DFT results

| Crystal | Space group | Case | Functional | Remark | Mean electron effective mass [m_e] |
|---|---|---|---|---|---|
| B2 O6 Pt1 Sr1 | R-3 | (0001) plane strained biaxially by -2.4% | TASK | - | 2.33 |
| LiSbF6 | Fm-3m | - | SCAN+rVV10 | - | 1.01 |
| Cs2 H1 K1 O8 Se2 | C2/m | - | PBEsol | - | 0.57 |
| As2 Ba4 N1 P1 Zn2 | Pm | -1.5% biaxial strain in (001), no Poisson relaxation | PBEsol | - | 0.31 |
| C$_{14}$H$_{6}$Br$_{2}$O$_{2}$ | P-1 | under 6 GPa | rVV10 | doubtful | 1.75 |
| C$_{14}$H$_{18}$Br$_{2}$At$_{2}$N$_{2}$ | P-1 | - | r2SCAN | doubtful | 4.02 |
| B1 Ga1 P2 | R3m | - | vdW-DF-C09 | - | 0.37 |
| Ag1 Cu1 O4 Sc2 | P-6m2 | - | EV93 | - | 0.85 |
| zirconium(IV) sulfide | P6$_{3}$mc | (0001) plane strained biaxially by +1% | HSE06+D3 | doubtful: differences from other cells or methods may come from unequal k-meshes, smearings or other settings | 0.77 |
| K3Na6SbAs2O12 | I222 | - | PBEsol | - | 0.52 |
| C1 S14 | R-3m | - | LDA+SOC | - | 0.62 |
| SnO | Pmn21 | - | rev-vdW-DF2 | doubtful: the differences between the cells may be largely numerical noise or rounding | 0.34 |